{"formula": "a-HfO2 (6.7 OH/nm²)", "case": "surface Hf atom (bonded to 6 O, and to N of the adsorbate; 3.3 Å below the adsorbate-free surface's top heavy atom) beside intact adsorbed N2O, θ = 0.84 nm⁻²", "xc": "PBEsol ΔSCF on r²SCAN+rVV10 geometries", "remark": "its lab check passed, but had no case like this; one small patch, and a learned potential made the glass; less sure for a transition metal in a compound", "core-level Hf 4f7/2 binding-energy shift (relative to the substrate's own line) [eV]": 0.31}